formula; symmetry; system; method; remark; result; expt.
FeZrBr6; C2/m; Te substituting for Br (site 2 of 2), 1 in 24; rVV10; doubtful: the run may have ended in a false, metastable or unconverged electronic or spin state; largest spin moment on one atom 3.465 μB; -
NiCo7B8; Pm; neutral O_{i}, 32-atom cell; r2SCAN; -; largest shift of a host atom 0.360 Å; -
Al2ZnNi3; P4/mmm; (110) slab, 6.1 Å film; HSE06; -; calculated band gap 0.00 eV; -
Al7Co5Pt2; P2/m; -; HSE06; -; calculated band gap 0.00 eV; -
Bi4Mg2SrBa; I4mm; As_{Bi} (site 2 of 3), 1 in 20; HSE06; doubtful: the k-points may have missed a band edge, or a crossing of bands; "calculated widest gap near the Fermi level 0.207 eV; calculated gap between filled and empty levels 0.207 eV"; -
Co7Zr4Ge6; Im-3m; neutral V_{Zr}, 34-atom cell; MS2; -; density of states within about 0.4 eV of the Fermi level 0.509 states/eV per atom; -
InPtSr; P213; (001) slab, 7.0 Å film; r²SCAN+SOC; -; density of states within about 0.2 eV of the Fermi level 0.397 states/eV per atom; -
Ga6PAs5; P-4m2; neutral V_{Ga} (site 3 of 3), 24-atom cell, from the pure elements; LDA; doubtful: it includes the strain energy of another functional's geometry; formation energy 3.81 eV; -
Rh5Mo3; Amm2; -; EV93; -; density of states within about 0.4 eV of the Fermi level 0.809 states/eV per atom; -
Cu6NiPt; C2/m; neutral Pt_{Cu} (next to 8 Cu, 1 Ni and 3 Pt), 32-atom cell; r2SCAN; -; "mean outward shift of the defect site's first shell of neighbours 0.037 Å; largest shift of a host atom 0.081 Å"; -
Fe4MnV5; P4/mmm; -; r2SCAN; doubtful; net magnetic moment 0.34 μB/atom; -
Ga3AlAs3Sb; Cm; -; HSE06; -; volume 24.4 Å³/atom; -
rutile-type SiO2; -; (100) slab, 4.2 Å film; r2SCAN; -; electron affinity 3.78 eV; SiO2 (amorphous): electron affinity 0.9 eV (300 K, approximate)
AsP5; Cm; sheet, 2 layers; HSE06+D3; doubtful; electron affinity 4.08 eV; -
Ru4Zr3Sc; R-3m; (10-10) slab, 6.6 Å film; HSE06; -; density of states within about 0.2 eV of the Fermi level 0.563 states/eV per atom; -
Ga4Pt3Y; P4/mmm; neutral V_{Y}, 32-atom cell, from the pure elements; MACE-MPA-0 (machine-learned potential); -; formation energy 3.86 eV; -